Computed values

r²SCAN+rVV10 predicts that Ag2ZnBr2Cl2 (space group Pmn21) has a mean atoms-in-molecules (AIM) charge on Ag of 0.53 e, a mean atoms-in-molecules (AIM) charge on Zn of 1.10 e, a mean atoms-in-molecules (AIM) charge on Br of -0.49 e and a mean atoms-in-molecules (AIM) charge on Cl of -0.59 e. r²SCAN + spin-orbit coupling gives C5H10Br2O2 (space group P21/c) a valence-band spin splitting of 0.00 meV, a valence-band linear Rashba/Dresselhaus spin-splitting coefficient of 0.00 eV Å, a magnitude of the conduction-band spin splitting of 0.00 meV and a linear spin-splitting coefficient of the conduction band of 0.00 eV Å. r2SCAN gives Nb<sub>6</sub>RuAu (space group Pm-3, no. 200) a d<sub>NN</sub>(Nb–Nb) of 2.54 Å, a nearest-neighbour Nb–Ru distance of 2.88 Å and a nearest-neighbour Nb–Au distance of 2.91 Å. r2SCAN gives YScAl<sub>3</sub>Si<sub>2</sub> (space group Cm, no. 8) an yttrium 4d density of states at the Fermi energy per eV per yttrium atom of 0.45, a scandium 3d density of states at the Fermi energy per eV per scandium atom of 0.53, an aluminum 3p density of states at the Fermi energy per eV per aluminum atom of 0.16 and a silicon 3p density of states at the Fermi energy per eV per silicon atom of 0.15. HSE06 gives AgZr(BO3)2 (space group C2/c) a calculated electronic band gap of 1.80 eV. r2SCAN predicts that Ca<sub>2</sub>Ir<sub>5</sub>InSi<sub>2</sub> (space group P4/mbm, no. 127) has a density of electronic states at ε<sub>F</sub> of 0.29 per eV per atom. r2SCAN gives NaSr<sub>3</sub>RuO<sub>6</sub> (space group R-3c, no. 167) a shear modulus G of 60.3 GPa, a Young's modulus of 152 GPa, a Poisson's ratio ν of 0.26, a crystal density of 5.20 g/cm³, a K of 104 GPa and a universal elastic anisotropy index of 0.04. r2SCAN predicts that Ce2IrIn8 (space group P4/mmm) has an elastic stiffness constant C<sub>11</sub> of 132 GPa, an elastic stiffness constant C<sub>12</sub> of 33.8 GPa, an elastic stiffness constant C<sub>13</sub> of 42.4 GPa, an elastic stiffness constant C<sub>33</sub> of 118 GPa, an elastic stiffness constant C<sub>44</sub> of 44.1 GPa and an elastic stiffness constant C<sub>66</sub> of 38.4 GPa.